Within PBEsol ΔSCF on r2SCAN+rVV10 geometries, a surface O atom (bonded to Zr, and to Al of the adsorbate; accepting an H bond from O; 0.3 Å above the adsorbate-free surface's top heavy atom) beside the adsorbed product of the step O-H* + AlMe2Cl → O-AlMeCl* + CH4 on surface-hydroxylated m-ZrO2(-111) (4.5 OH_br/nm²) (adsorbate coverage of 0.75 per nm²) (remark: its lab check passed, but had no case like this; the product may have lower forms) is found to have a core-level O 1s binding energy (from the vacuum level of the adsorbate-free surface, calibrated to one measured line) of 534.24 eV and a core-level O 1s binding-energy shift (relative to the substrate's own line) of -0.59 eV. Within PBEsol ΔSCF on r2SCAN+rVV10 geometries, a surface O atom (bonded to Si, and to Si of the adsorbate; 0.3 Å below the adsorbate-free surface's top heavy atom) beside the adsorbed product of the step O-SiH3* + N2H4 → O-SiH2(NHNH2)* + H2 (earlier: SiH3(NiPr2) binds at O-H and loses NiPr2 as HNiPr2) on hydroxylated α-cristobalite SiO2(101) (single silanols, 4.9 OH/nm²) (adsorbate coverage of 0.61 per nm²) (remark: its lab check passed, but had no case like this; the product may have lower forms) is found to have a core-level O 1s binding energy (from the vacuum level of the adsorbate-free surface, calibrated to one measured line) of 537.81 eV and a core-level O 1s binding-energy shift (relative to the substrate's own line) of -0.13 eV. A surface O atom (bonded to 3 Al; accepting an H bond from O; 2.4 Å below the adsorbate-free surface's top heavy atom) beside intact adsorbed acetylacetone (enol) on hydroxylated α-Al2O3(0001), with 5.1 terminal OH and 5.1 bridging OH per nm² (coverage 0.73 per nm²) was studied in r2SCAN ΔSCF on r2SCAN+rVV10 geometries (remark: a bond of the surface opens), where its core-level O 1s binding energy (from the vacuum level of the adsorbate-free surface, calibrated to one measured line) equals 536.35 eV, its core-level O 1s binding-energy shift (relative to the substrate's own line) equals -0.17 eV, its initial-state part of the O 1s shift (relative to the substrate's own line) equals -0.35 eV and its final-state (screening) part of the O 1s shift (relative to the substrate's own line) equals 0.18 eV. Within PBEsol ΔSCF on r2SCAN+rVV10 geometries, a surface O atom (bonded to 2 Hf, and to Si of the adsorbate; 0.1 Å above the adsorbate-free surface's top heavy atom) beside reacted SiMeCl3 (split into CH3Cl2Si (on Hf and O) and Cl (on Hf)) on clean monoclinic HfO2(-111) surface (adsorbate coverage of 0.76 per nm²) (remark: its lab check passed, but had no case like this; other products may be lower) is found to have a core-level O 1s binding energy (from the vacuum level of the adsorbate-free surface, calibrated to one measured line) of 536.94 eV and a core-level O 1s binding-energy shift (relative to the substrate's own line) of 1.29 eV. Within PBEsol ΔSCF on r2SCAN+rVV10 geometries, a surface O atom (bonded to H and Zn, and to Sn of the adsorbate; donating an H bond to O; 0.6 Å above the adsorbate-free surface's top heavy atom) beside the adsorbed product of the step O-H* + Sn(tBu)(NMe2)3 → O-Sn(tBu)(NMe2)2* + HNMe2 on (0001)-oriented wurtzite-phase ZnO, surface-hydroxylated to 5.6 bridging OH groups/nm² (adsorbate coverage of 0.92 per nm²) (remark: its lab check passed, but had no case like this; the slab has an unscreened polarization field; the slab's own field lowers the top's lines by roughly 0.2 eV against the substrate's; the product may have lower forms) is found to have a core-level O 1s binding energy (from the vacuum level of the adsorbate-free surface, calibrated to one measured line) of 534.42 eV and a core-level O 1s binding-energy shift (relative to the substrate's own line) of 0.90 eV.